Computed values

O-site vacancy in a low-density amorphous InGaZnO4 model (5.24 g/cm³) (mean over samples) was studied in HSE06 (relaxed in HSE06) + transition-state theory with r2SCAN prefactors (remark: a learned potential made the glass; not checked against measurements), where its log10 D (cm²/s) at 100 °C, q = +2 equals -23.5, its log10 D (cm²/s) at 200 °C, q = +2 equals -18.7, its log10 D (cm²/s) at 300 °C, q = +2 equals -15.6 and its log10 D (cm²/s) at 400 °C, q = +2 equals -13.5.